First-principles data

We ran r2SCAN+D3(BJ) on W2ReS5Se (Cm) and found that its theoretical band gap is 0.0 eV.
When neutral Va_Pd (site 3 of 3) in Sr4PtPd5P6 (Immm, no. 71) (simulation box of 32 atoms) is calculated with HSE06, the density of states within about 0.4 eV of the Fermi level is 0.249 states/eV per atom.
When a neutral Si vacancy (5-fold site) in La2Ir4GaSi3 (P-4m2) (30-atom cell, from the pure elements) is calculated with BLYP (remark: doubtful: it includes the strain energy of another functional's geometry), the defect formation energy is 2.5 eV.
We ran r²SCAN on a (110) slab of CsCl-type AlY (film 12.6 angstroms in thickness) (remark: doubtful: it includes the strain energy of another functional's geometry) and found that its surface energy is 1.2 J/m2.